We ran r2SCAN on an O atom (neighbours Ga at 2.06 Å (which has 5 O), Zn at 2.12 Å (4 O), In at 2.22 Å (5 O), In at 2.41 Å (4 O), In at 2.55 Å (5 O); 5.05 Å from the defect) at an O vacancy holding one H (charge 0; as H on metal; the missing O was bonded to 1 In, 1 Ga and 1 Zn; nearest metals Zn at 1.4 Å, Ga at 2.0 Å, In at 3.0 Å, In at 3.2 Å and Ga at 3.3 Å) in amorphous InGaZnO4 quenched at 270 K/ps (remark: a learned potential made the glass; it may ionize in a larger cell; this form is never the stable one in HSE06) and found that its atomic s spin population ρ_s in the PAW sphere is 0.010 electrons and its n_p↑ − n_p↓ within the atomic PAW sphere is 0.083 electrons.
We ran LAK on r²SCAN geometries on a Ga atom (neighbours O at 1.82, 1.84 and 1.86 Å; nearest metal Ga at 3.00 Å; 1.66 Å from the defect) with the most spin in its sphere at an O vacancy (charge +1; the missing O was bonded to 1 In and 2 Ga; nearest metals Ga at 1.7 Å, In at 1.9 Å, Ga at 2.3 Å, Ga at 3.2 Å and Ga at 3.4 Å) in a-InGaO (In:Ga = 1:5) (remark: a learned potential made the glass; this form is never the stable one in HSE06) and found that its atomic s spin population ρ_s in the PAW sphere is 0.076 electrons, its n_p↑ − n_p↓ within the atomic PAW sphere is 0.093 electrons and its d contribution to the atomic spin moment inside the PAW sphere is 0.015 electrons.
When a Ga atom (neighbours O at 1.82, 1.83 and 1.84 Å; nearest metal Zn at 2.79 Å; 1.87 Å from the defect) with the most spin in its sphere at an O vacancy (charge +1; the missing O was bonded to 1 In, 2 Ga and 1 Zn; nearest metals Ga at 1.9 Å, Zn at 2.0 Å, In at 2.3 Å, Ga at 2.5 Å and Ga at 3.1 Å) in amorphous In-Ga-Zn-O (In:Ga:Zn = 1:2:1) is calculated with HSE06 on r²SCAN geometries (remark: a learned potential made the glass; this form is never the stable one in HSE06), the atomic s spin population ρ_s in the PAW sphere is 0.041 electrons, the n_p↑ − n_p↓ within the atomic PAW sphere is 0.062 electrons and the d contribution to the atomic spin moment inside the PAW sphere is 0.017 electrons.
We ran LAK on r²SCAN geometries on an O atom (neighbours Ga at 1.81 Å (which has 3 O), Zn at 1.99 Å (4 O), In at 2.10 Å (6 O); 2.8 Å from the defect) at an O vacancy (charge +1; the missing O was bonded to 2 Ga and 1 Zn; nearest metals Ga at 1.5 Å, Ga at 1.8 Å, Zn at 2.0 Å, In at 3.2 Å and Zn at 3.2 Å) in amorphous In-Ga-Zn-O (In:Ga:Zn = 1:1:2) (remark: a learned potential made the glass; the structure isn't a minimum in HSE06; this form is never the stable one in HSE06) and found that its atomic s spin population ρ_s in the PAW sphere is 0.003 electrons and its n_p↑ − n_p↓ within the atomic PAW sphere is 0.058 electrons.
We ran LAK on r²SCAN geometries on an O atom (neighbours Ga at 2.01 Å (which has 4 O), In at 2.08 Å (5 O), In at 2.22 Å (6 O), In at 2.31 Å (6 O); 3.12 Å from the defect) at an O vacancy (charge +1; the missing O was bonded to 2 In and 1 Ga; nearest metals Ga at 1.9 Å, In at 2.0 Å, In at 2.7 Å, In at 3.3 Å and In at 3.5 Å) in amorphous In-Ga oxide (In:Ga = 2:1) (remark: a learned potential made the glass; it may ionize in a larger cell; this form is never the stable one in HSE06) and found that its atomic s spin population ρ_s in the PAW sphere is 0.005 electrons and its n_p↑ − n_p↓ within the atomic PAW sphere is 0.050 electrons.
We ran r2SCAN on an O atom (neighbours In at 2.14 Å (which has 6 O), Zn at 2.15 Å (5 O), In at 2.17 Å (6 O), In at 2.18 Å (4 O); 2.97 Å from the defect) at an O vacancy holding one H (charge 0; as H on metal; the missing O was bonded to 4 In; nearest metals In at 1.9 Å, In at 2.3 Å, Zn at 2.6 Å, In at 2.8 Å and In at 2.9 Å) in amorphous In-Ga-Zn-O (In:Ga:Zn = 10:1:1) (remark: a learned potential made the glass; it may ionize in a larger cell; this form is never the stable one in HSE06) and found that its atomic s spin population ρ_s in the PAW sphere is 0.005 electrons and its n_p↑ − n_p↓ within the atomic PAW sphere is 0.058 electrons.
When an In atom (neighbours O at 2.09, 2.11, 2.15, 2.17 and 2.23 Å; nearest metal Ga at 3.09 Å; 3.63 Å from the defect) at interstitial H (charge 0; as H on metal; nearest metals Zn at 1.7 Å, In at 2.4 Å, Zn at 3.0 Å, In at 3.2 Å and Zn at 3.2 Å) in amorphous In-Ga-Zn-O (In:Ga:Zn = 4:2:3) is calculated with HSE06 on r²SCAN geometries (remark: a learned potential made the glass; the structure isn't a minimum in HSE06; this form is never the stable one in HSE06), the atomic s spin population ρ_s in the PAW sphere is -0.001 electrons, the n_p↑ − n_p↓ within the atomic PAW sphere is -0.001 electrons and the d contribution to the atomic spin moment inside the PAW sphere is 0.001 electrons.
We ran r2SCAN on a Zn atom (neighbours O at 2.00, 2.00, 2.03 and 2.05 Å; H at 1.76 Å; nearest metal Zn at 2.99 Å; 1.76 Å from the defect) at interstitial H (charge 0; as H on metal; nearest metals Zn at 1.8 Å, Zn at 1.9 Å, Zn at 2.9 Å, Zn at 2.9 Å and Ga at 3.2 Å) in amorphous In-Ga-Zn oxide (In:Ga:Zn = 1:1:4) (remark: a learned potential made the glass; this form is never the stable one in HSE06) and found that its atomic s spin population ρ_s in the PAW sphere is -0.011 electrons, its n_p↑ − n_p↓ within the atomic PAW sphere is -0.001 electrons and its d contribution to the atomic spin moment inside the PAW sphere is 0.065 electrons.